CaY2In9 [P4/mmm], neutral indium vacancy defect (site 2 of 4), 24-site supercell
functional: DFT (PBEsol)
remark: doubtful
average DOS within approximately ±0.4 eV of the Fermi level: 0.483 states/eV per atom

V2GaC MAX phase
functional: hybrid DFT (HSE06)
average DOS within approximately ±0.4 eV of the Fermi level: 0.415 states/eV per atom

Mg3Y4Ga [P4/mmm], silver at the magnesium position (next to 6 Mg and 8 Y), 1 of 12 replaced
functional: DFT (r2SCAN)
average DOS within approximately ±0.4 eV of the Fermi level: 0.817 states/eV per atom

CuGaGe3 [P3121]
functional: optPBE-vdW
average DOS within approximately ±0.4 eV of the Fermi level: 0.390 states/eV per atom

PdNF [P-1], S substituting for F, 1 in 12
functional: DFT (PBEsol)
average DOS within approximately ±0.4 eV of the Fermi level: 0.282 states/eV per atom

Pd7Cu4In [P-1], neutral palladium vacancy defect (site 3 of 4), 24-site supercell
functional: DFT (PBEsol)
remark: doubtful: the average over energy may be far from the value at the Fermi level itself, and can even change the other way
average DOS within approximately ±0.4 eV of the Fermi level: 0.598 states/eV per atom

V3B2 [P4/mbm], Zn substituting for V (12-fold site), 1 in 18
functional: HSE03
average DOS within approximately ±0.4 eV of the Fermi level: 0.302 states/eV per atom

Mo3Cr [Pm-3n]
functional: r²SCAN-L
average DOS within approximately ±0.4 eV of the Fermi level: 0.765 states/eV per atom

Sc3ZnO [Pm-3m]
functional: vdW-DF3-opt2
average DOS within approximately ±0.4 eV of the Fermi level: 0.499 states/eV per atom

Ba3Pt7Cu2 [R-3m], neutral barium vacancy defect (20-fold site), 36-site supercell
functional: DFT (r2SCAN)
average DOS within approximately ±0.4 eV of the Fermi level: 0.437 states/eV per atom

Nb2WMo8 [C2/m]
functional: DFT (r2SCAN)
average DOS within approximately ±0.4 eV of the Fermi level: 0.497 states/eV per atom

TiRh5As [P4/mmm], palladium at the rhodium position (11-fold site), 1 of 20 replaced
functional: DFT (PBEsol)
remark: doubtful: the average over energy may be far from the value at the Fermi level itself, and can even change the other way
average DOS within approximately ±0.4 eV of the Fermi level: 0.782 states/eV per atom

Pd4Pt4Zn3 [Cm]
functional: DFT (r2SCAN)
average DOS within approximately ±0.4 eV of the Fermi level: 0.750 states/eV per atom
Pd8Zn3–Pt8Zn3 mixing energy (C2/m endmembers as reference): -12.47 meV per atom

W2RuPt [I4/mmm], neutral platinum-on-tungsten antisite, 32-site supercell
functional: DFT (PBEsol)
average DOS within approximately ±0.4 eV of the Fermi level: 0.536 states/eV per atom

Nb3Mo5 [Im-3m], neutral molybdenum vacancy defect (next to 2 Mo and 6 Nb), 32-site supercell
functional: DFT (PBEsol)
average DOS within approximately ±0.4 eV of the Fermi level: 0.655 states/eV per atom

Ba2Ag4Sn3Bi [P-4m2], indium at the tin position (4-fold site), 1 of 12 replaced
functional: hybrid DFT (HSE06)
average DOS within approximately ±0.4 eV of the Fermi level: 0.395 states/eV per atom